Simulation summary

## Ru(0001) with 1 ML of H in fcc sites, surface Ru atom (bonded to 2 H and 9 Ru, and to F of the adsorbate; level with the adsorbate-free surface's top heavy atom; one of 3 alike) beside reacted XeF2 (split into Xe (with no bond to the surface), F (on Ru) and HF (with H from the slab, with no bond to the surface)), surface coverage 0.99 nm⁻²
r²SCAN ΔSCF on r²SCAN+rVV10 geometries results
remark: its lab check passed, but had no case like this; other products may be lower
Ru 3d5/2 core-level binding energy relative to E$_{F}$ (calibrated against one experimental peak): 279.90 eV
ΔBE(Ru 3d5/2) vs. the substrate peak: -0.10 eV
Ru 3d5/2 CLS in the initial-state approximation, relative to the substrate peak: -0.01 eV
final-state relaxation term in BE(Ru 3d5/2) − BE(substrate Ru 3d5/2): -0.09 eV

## pristine (100) surface of TiN, reaction C4H12NSi* + H2 → C4H13NSi + H* at a full inhibitor layer of bis(dimethylamino)dimethylsilane (bound by SiMe2(NMe2)2 → SiC4H12N* + C2H6N*; 1.1 per nm²), 1.78 nm² supercell, gas pressure 10 Pa
transition-state theory on optB88-vdW//r²SCAN+rVV10 results
remark: r2SCAN+rVV10 missed its lab check on layers' densities and losses; its electronic state is in doubt; other bonds change too
log₁₀ of the net reaction rate per surface site (s⁻¹) at 150 °C, side reactions ignored: -24.7
log₁₀ of the net reaction rate per surface site (s⁻¹) at 250 °C, side reactions ignored: -19.4
log₁₀ of the net reaction rate per surface site (s⁻¹) at 350 °C, side reactions ignored: -15.8
log₁₀ of the net reaction rate per surface site (s⁻¹) at 450 °C, side reactions ignored: -13.2

## bare Mo(110), butylphosphonic acid adsorbed, 1.12 nm² cell
r²SCAN+rVV10 results
shortest adsorbate–surface O–Mo distance (O of the adsorbate, Mo of the surface): 2.25 angstrom
adsorption-induced elongation of the molecule's longest-stretched P-O bond: 4 %
q$_{Bader}$ of the adsorbed molecule: -0.18 e

## heavily tin-doped β-Ga$_{2}$O$_{3}$ (C2/m) with dopants occupying 8.33% of the gallium sites (3.2×10²¹ atoms/cm³), ordered neutral dopants, site CN = 6 (O neighbors), undoped-host lattice (r2SCAN), site sym. m, w/o SOC
DFT (r2SCAN) results
remark: not checked against measurements
number of free electrons donated by each dopant atom: 1

## hydroxylated α-cristobalite SiO$_{2}$(101) (single silanols, 4.9 OH/nm²), surface O atom (bonded to H and Si, and to Hf of the adsorbate; level with the adsorbate-free surface's top heavy atom) beside the adsorbed product of the step Hf-O-H* + ZrCl4 → Hf-O-ZrCl3* + HCl (earlier: HfCl4 binds at O-H and loses Cl as HCl, then H2O replaces the grafted group's Cl with OH, releasing HCl (three times)), surface coverage 0.61 nm⁻²
r²SCAN+rVV10 results
remark: the product may have lower forms
bond length d(O-H): 0.98 angstrom
bond length d(O-Si): 1.69 angstrom
d(O–Hf_ads): 2.27 angstrom

## amorphous In-Ga-Zn oxide (In:Ga:Zn = 1:1:4), In atom (bonded to 6 O; 3.47 Å from the defect) at an O vacancy (charge 0; the missing O was bonded to 1 In, 1 Ga and 1 Zn; nearest metals Ga at 1.4 Å, In at 1.8 Å, Zn at 2.5 Å, In at 3.5 Å and In at 3.5 Å)
DFT (r2SCAN) results
remark: not checked against measurements; a learned potential made the glass; with the core hole its sign may differ
initial-state ΔBE(In 1s) vs. the In mean in the defect-free film: -0.20 eV
In 1s BE shift (initial state only, same atom, defective minus pristine): -0.10 eV

## 4H-silicon carbide (space group P6$_{3}$mc), complex of a H interstitial and substitutional S on the C site, 4H polytype, charge +1, Cs symmetry, local vibrational mode: the 3rd highest of 3
DFT (r2SCAN) results
kinetic energy distribution (KED) fraction for the H atom in the defect: 0.94
angle between the c axis and the displacement of the defect H atom: 20 degrees

## hydrogen-passivated Si(100)-2×1 surface with one hydrogen atom on each dimer atom, etch step (*Si)2(*SiH)Si(NH2) + H2O(g) → (*Si)2Si(NH2)(OH) + *SiH2 (H2O breaking the Si-Si dimer bond), in-plane cell area of 1.18 nm²
RPBE//r²SCAN+rVV10 results
remark: not checked against measurements
adsorption energy E$_{ads}$ before reaction (negative = exothermic): -0.02 eV
E(product) − E(separated reactants): -0.29 eV

## Si$_{2}$Cl$_{6}$ on Ni/Si-terminated NiSi(111) with 2.6 preadsorbed Si atoms per nm², A = 1.16 nm²
rev-vdW-DF2 results
Cl–Si bond distance in the adsorbate: 2.05 angstrom
Si–Si bond distance in the adsorbate: 2.36 angstrom

## tetragonal CuAl$_{2}$ (copper dialuminide) (space group I4/mcm), I interstitial, iodine in its most stable position, adjacent to 8 Al and 4 Cu, with off-site displacement of host Al
DFT (r2SCAN) results
net Bader charge of iodine: -1.18 e
I Bader volume: 28.1 Å³

## amorphous InGaZnO4 of low density (4.75 g/cm³), O atom (of those within 4 Å) whose 1s level changes most at an O vacancy holding one H (charge +1)
LAK ΔSCF on r²SCAN geometries results
remark: not checked against measurements; a learned potential made the glass; without the cell's charged background, about 0.2 eV higher per unit of positive charge; some sites include a lasting rearrangement of the glass
site-averaged O 1s CLS in 1 In + 1 Ga + 1 Zn coordination (4 sites, site BE minus mean O BE in the defect-free film): 0.06 eV
site-averaged oxygen 1s core-electron binding energy shift (ΔCEBE) for the 3 sites bonded to 1 indium and 3 zinc atoms, relative to the oxygen mean in the defect-free film: 0.10 eV

## antipolar Pbca ZrO$_{2}$ co-doped with 3.12% La and 3.12% Al on the cation sublattice and charge-compensated by 1.56% vacancies on the O sublattice, σ = 0, single SQS configuration, Zr$_{30}$LaAlO$_{63}$
DFT (r2SCAN) results
remark: not checked against measurements
min(a$_{pc}$, b$_{pc}$, c$_{pc}$): 5.046 angstrom
pseudocubic lattice parameter b$_{pc}$, with a$_{pc}$ ≤ b$_{pc}$ ≤ c$_{pc}$: 5.105 angstrom
pseudocubic long-axis length: 5.262 angstrom

## gas-phase dissociative electron attachment e⁻ + AlH(OiPr) → Al(OiPr) + H⁻
r²SCAN-D4//ωB97X-D3(BJ) results
remark: not checked against measurements
minimum energy thermochemically required for the reaction at 0 K: 0.98 eV

## reaction AlH2(acac)* → AlH(acac)* + H* on Al/Ni-terminated NiAl(110), acac: acetylacetonate
rev-vdW-DF2 results
remark: this method puts whole depositions too far uphill
reaction energy with each species adsorbed separately: -0.16 eV

## cubic W (tungsten) (space group Im-3m), substitutional Si on the W site at the 1/2⟨111⟩ screw dislocation, slip vector 1/2⟨111⟩, line sense along ⟨111⟩, one defect per 8.2 Å of dislocation length
DFT-PBEsol results
Si nearest-neighbour distance in bulk: 2.73 angstrom
Löwdin atomic charge on Si (bulk): -0.27 e

## gaseous InH3(PMe3), name: trihydrido(trimethylphosphine)indium
ωB97M-V//ωB97X-D3(BJ) results
H 1s weight in the hole orbital created by vertical ionization: 63 %
In 5p weight in the hole orbital created by vertical ionization: 28 %
proportion of the orbital vacated on vertical ionisation lying outside the occupied shells of the free atoms: 4 %
r.m.s. radius of the orbital that loses an electron on vertical ionisation: 1.8 angstrom